r²SCAN+rVV10 run on (001)-oriented silicon with a chemisorbed hydrogen adlayer (2×1 reconstruction), reaction SiH3CH3(g) + H* → SiH2CH3* + H2(g) (exchange with a surface group; the two bonds swap partners) at a surface Si atom, 2.36 nm² cell finished: ZPE correction to the activation energy relative to the adsorbed state = -0.08 eV, zero-point vibrational energy (ZPVE) correction to the transition state energy with respect to the isolated reactants = -0.05 eV, zero-point correction to the adsorption energy of the unreacted molecule = 0.03 eV, zero-point contribution to the reaction energy, with reactants and products each at infinite separation = -0.12 eV